* cubic BN (F-43m, no. 216), N antisite on the B site (NB), charge +1, spin 1/2, about C3v symmetry, nucleus: B with 4 N at 1.54 to 1.57 Å, 4.22 Å from the atom with the most spin, mean of 3 alike: DFT-HSE06 (remark: in a test radical the isotropic part was over 25% off the all-electron value) isotropic ¹¹B hyperfine coupling a 5.55 MHz, axial ¹¹B hyperfine coupling b (A∥ = a + 2b) 0.90 MHz